Simulation summary

Crystal & Space group & System & Functional & Remark & Activation energy of diffusion with equilibrium vacancies (Ti-rich) [eV] & Activation energy of diffusion with equilibrium vacancies (Si-rich) [eV] \\
\hline
TiSi2 (titanium silicide) & Fddd & rhodium diffusion by exchange with a vacancy, initial configuration Rh on Si site plus V(Si), ground-state pair has Rh shifted to the Ti site, cell axes a < b < c, element-rich limits at the pure elements or where vacancies form spontaneously, secondary compounds excluded & r2SCAN meta-GGA & this method missed its lab check; diffusion in real samples may be far faster & 1.83 & 2.62 \\